Simulation summary

r2SCAN run on polar orthorhombic (Pca21) ZrO2, (111) film at -3% biaxial strain, uniform polarization reversal through the tetragonal structure (remark: the same calculation in r2SCAN+rVV10 missed its lab check; the tetragonal structure is distorted; real films switch at far lower fields) finished: forward-switching intrinsic E_c, from the steepest gradient of the energy–polarization path = 11.4 MV/cm, intrinsic E_c from the steepest slope of the path (backward) = 11.4 MV/cm
r2SCAN + Landauer transport run on Mn at the symmetric Σ9 (114)[1-10] tilt GB in Mo (bcc), substituting for Mo, 4.75 solute atoms per nm² (remark: this method missed its lab check on pure metals' clean boundaries; what a magnetic solute adds depends strongly on the functional; the functionals differ on the solute's moment; may not be converged) finished: RA_doped − RA_clean = 0.006 fΩ m², areal resistance = 0.897 fΩ m², mean reflection coefficient for electrons = 52.4 %, area-normalised Landauer conductance, G/A = 0.5847 ×10¹⁵ S/m²
r2SCAN on r2SCAN+rVV10 geometries run on (10-10) slab in vacuum with 3 cation layers cleaved from bulk wurtzite GaN (space group P6_3mc), bare (remark: not checked against measurements) finished: surface formation energy (mean of both faces) = 1.85 J/m^2, formation energy E_f with respect to bulk wurtzite (P63mc) = 634.6 meV per cation, absolute vacuum-level difference between the two surfaces = 0.00 eV
HSE06-D3(BJ)//r2SCAN+rVV10 with a ωB97M-V cluster correction run on α-cristobalite SiO2(101) with 4.9 NH2 per nm², etch step (*O)3Si(NH2) + HF(g) + NH3(g) → (*O)2SiF(NH2) + *OH + NH3(g) (HF breaking the Si-O back bond, with NH3 as the proton's relay), 1.63 nm² cell (remark: r2SCAN+rVV10 missed its lab check on barriers; the surface is metastable, as it has a lower form) finished: energy barrier from the adsorbed reactants to the transition state = 1.00 eV, E_TS (relative to separated reactants) = -0.15 eV, ΔE‡_rev (from an intermediate) = 0.14 eV